DFT results

MnRh2In in P4/mmm | r2SCAN+SOC | calculated band gap E_g: 0.00 eV
CsPCl6 in F-43m | PET-OMat-S (machine-learned potential) (remark: without LO-TO splitting) | top zone-centre optical mode: 417 cm-1
CaCdPH in P63mc | r2SCAN-L | m_e*: 0.50 m0
Os2Sb2TeS in P-1 | BLYP | m_e*: 0.48 m0
Ba4Co2AuZn in P-6m2 | PBEsol+DMFT | largest persistent d-electron local moment in the paramagnet: 0.986 μB | maximum equal-time d-shell moment: 1.559 μB | quasiparticle mass renormalization: 1.784
Rb4SiO4 in P-1, -1% uniaxial strain along [100] | DFT (r2SCAN) | maximum first-shell Rb–neighbour separation r_max: 3.019 Å | mean lateral strain ε_lat: 0.313 %
LaPd2Al2 in P4/nmm | DFT (r2SCAN) | volume: 19.7 Å³/atom
MoReS4 in P21/m, at 4 GPa | r2SCAN+D3(BJ) | lattice parameter a: 5.641 Å | lattice parameter b: 3.137 Å | c-axis length: 11.60 Å | theoretical density: 6.698 g/cm^3 | avg. NN distance r_NN: 2.372 Å | shortest S–neighbor distance in the first coordination shell: 2.328 Å